DFT results

An O atom (neighbours Ga at 1.93 Å (which has 3 O), Ga at 1.93 Å (6 O), In at 2.19 Å (6 O); 3.29 Å from the defect) at an O vacancy holding one H (charge -1; as H on metal; the missing O was bonded to 3 In and 1 Ga; nearest metals Ga at 1.7 Å, In at 1.8 Å, In at 2.5 Å, Ga at 3.6 Å and Ga at 3.7 Å) in amorphous oxide of In and Ga in the atomic ratio 1:1 was studied in HSE06 on r2SCAN geometries (remark: such values missed their lab check; a learned potential made the glass; metals trap two of the electrons, and in HSE06 such forms are almost never as stable as charge +1), where its ¹⁷O NMR quadrupolar coupling parameter C_Q equals -2.35 MHz and its electric field gradient asymmetry parameter equals 0.89. Within r2SCAN+rVV10, a gain peak (mostly the N-H stretch of hydrogen-bonded NH bonded to Hf and Si) in the infrared difference spectrum (after less before, reacting groups only, field normal to the surface, 20 cm-1 line width) of the step N-H* + HfCp(NMe2)3 → N-Hf(C5H5)(NMe2)2* + HNMe2 on β-Si3N4(0001) surface terminated with 6.0 NH2 and 6.0 NH per nm² (1.5 nm² per periodic cell) (remark: such values missed their lab check in r2SCAN+rVV10; the product may have lower forms) is found to have a harmonic vibrational frequency of 3339 cm⁻¹. Within B2GP-PLYP-D3(BJ)//ωB97X-D3(BJ), the reaction InBrI(g) → InBr(g) + I(g) (remark: not checked against measurements) is found to have a bond dissociation energy at 0 K of 0.90 eV. Within r2SCAN on r2SCAN+rVV10 geometries, a C atom (bonded to H and 2 C) of intact adsorbed hexafluoroacetylacetone (enol) on O-terminated TiN(111) (1 ML of O on the sites of the next N layer, with H on one third of the O atoms) (at a coverage of 1.08/nm²) (remark: an idealized termination; a bond of the surface opens) is found to have a ground-state q_Bader(C) of 0.03 e, a Bader charge of C with the core hole (hole charge included) of -1.24 e and a Bader electrons gained by the adsorbate upon core-hole creation (overestimates the charge transfer) of 0.67. Within PBEsol (partly with r2SCAN force constants) + T-matrix and Boltzmann transport, Cr on Si's site in 4H-SiC (P63mc) (4H polytype, hexagonal (h) Si site, neutral, 2 unpaired electrons, 1e20 defects/cm³) (remark: the same calculation in r2SCAN missed its lab check; leaves out scattering by the defect's spin or reorientation; from a small supercell, whose images affect the defect strongly) is found to have a κ_lat perpendicular to c at room temperature of 244 W/(m·K) and a phonon thermal conductivity parallel to the c-axis at room temperature of 218 W/(m·K). Within DLPNO-CCSD(T)/CBS//B3LYP-D4 plus ωB97M-V/SMD solvation, Si-C bond breaking by aqueous F⁻ etchant on SiC or SiCO (both represented by the Si(OH)F2-CH2SiH3 cluster) (3 additional explicit water molecules, 1 M etchant, associative mechanism) (remark: this method missed its lab check) is found to have a Gibbs energy of activation at 25 °C taken as the largest increase from the reactants or any preceding minimum of 148.2 kJ/mol and a decadic logarithm of the Eyring–Polanyi rate per bond in s⁻¹ at 25 °C with etchant at 1 mol dm⁻³ of -13.2. the isolated neutral O–S diatomic system (screened-to-unscreened ratio of the internuclear potential, for the lowest state found) was studied in scalar-relativistic r2SCAN (remark: not checked against measurements), where its screening function φ(0.1 Å) equals 0.521, its screening function φ(0.125 Å) equals 0.457, its screening function φ(0.15 Å) equals 0.406, its screening function φ(0.2 Å) equals 0.324, its screening function φ(0.25 Å) equals 0.258 and its screening function φ(0.3 Å) equals 0.205. Within r2SCAN-D4//ωB97X-D3(BJ), the gas-phase dissociative electron attachment e⁻ + c-C4F7 → c-C4F6⁻ + F (parent molecule: heptafluorocyclobutyl radical) (remark: not checked against measurements) is found to have a thermochemical threshold at 0 K of 1.75 eV. N on O's site in HfZrO4 (Pc) (an ordered alloy, in its lowest form at each charge) was studied in DD-r2SCAN (remark: its two charges lie on unlike sites or axes; not checked against measurements), where its (+/-) charge transition level above the VBM equals 2.16 eV, its pressure coefficient of the energy separation from the VBM up to the (+1/-1) level equals -6 meV/GPa and its pressure dependence of the (+1/-1) level depth below E_C, d(E_C − E_T)/dP equals 19 meV/GPa. Within HSE06 hybrid DFT, Mo in an interstitial position (Mo_{i}) in monoclinic HfO2 (total spin moment of 1 μB in the -3 charge state and 0 μB in the -4 charge state) (remark: one charge is never the lowest (negative U); such barriers missed their lab check, and real ones can be far lower) is found to have a classical electron trapping barrier from configuration-coordinate potential energy curves, defect charge -3 before capture of 0.23 eV and a Marcus activation energy for electron capture by the defect in charge state -3 of 0.18 eV. Within transition-state theory with Eckart tunneling on PW6B95-D3(BJ)//ωB97X-D3(BJ), MoOCl3 + BH3 → MoH(O)Cl2 + BH2Cl (gas-phase ligand exchange) (remark: not checked against measurements; in ωB97M-V at 300 °C it's limited by collisions, so only an upper bound; overstated, as the saddle lies below the reactants) is found to have a log10 k at 100 °C (high-pressure limit, k in cm³ molecule⁻¹ s⁻¹) of -9.2, a log10 k at 200 °C (high-pressure limit, k in cm³ molecule⁻¹ s⁻¹) of -9.2, a log10 k at 300 °C (high-pressure limit, k in cm³ molecule⁻¹ s⁻¹) of -9.2 and a log10 k at 400 °C (high-pressure limit, k in cm³ molecule⁻¹ s⁻¹) of -9.4. Within r2SCAN meta-GGA, an O atom (bonded to 3 Ga; 3.27 Å from the defect) at an O vacancy (charge 0; the missing O was bonded to 3 Ga; nearest metals Ga at 1.6 Å, Ga at 1.6 Å, Ga at 2.3 Å, Ga at 3.3 Å and Ga at 3.7 Å) in amorphous oxide of Ga and Zn in the atomic ratio 5:1 (remark: not checked against measurements; a learned potential made the glass; with the core hole its sign may differ) is found to have an O 1s BE shift (initial state only) vs. mean O BE of the defect-free film of 0.31 eV and an O 1s binding energy shift without final-state effects, relative to the same atom in the absence of the defect of -0.06 eV. the gas-phase reaction Al(N(CH3)2)2(EtCp) → Al(cyclo[C(CH2CH2)CHCHCHCH])(N(CH3)2) + HN(CH3)2 was studied in ωB97M-V//PBE0-D3(BJ) (remark: not checked against measurements), where its reaction enthalpy at 298 K equals 138.9 kJ/mol. A Cl atom (in AlCl2; bonded to Al, and to Rh of the surface) of the adsorbed product of the step AlCl3 → AlCl2* + Cl* on adsorbate-free Rh(111) (at a coverage of 1.01/nm²) was studied in r2SCAN on r2SCAN+rVV10 geometries (remark: the product may have lower forms), where its ground-state q_Bader(Cl) equals -0.67 e, its Bader charge of Cl with the core hole (hole charge included) equals -0.08 e and its Bader electrons gained by the adsorbate upon core-hole creation (overestimates the charge transfer) equals 0.56. Within ωB97X-D3(BJ), the transition state of the gas-phase protolysis Mo(CH2CHCH2)Cp(CO)2 + HCOOH → Mo(HCOO)Cp(CO)2 + CH3CHCH2 (singlet path) is found to have a magnitude of the imaginary wavenumber of 437 cm⁻¹, a Mo···H separation in the additional bonding contact between the reactants of 2.10 Å, a Mayer bond order (MBO) of the additional Mo–H bond linking the reactants of 0.20 and an overall charge on the first reactant's atoms by Hirshfeld (stockholder) partitioning of 0.51 e. Co at the coincidence interface of Ru(0001) with two sheets of graphene (1 solute per 0.82 nm², 13:16 surface-cell coincidence, twist 13.9°, graphene strain -1% and -1%) was studied in r2SCAN+rVV10 (remark: not checked against measurements; an idealized interface, with no sites tried inside the graphene), where its min E_seg vs. substitutional solute in bulk Ru (E_seg < 0: segregation favored) equals -0.57 eV.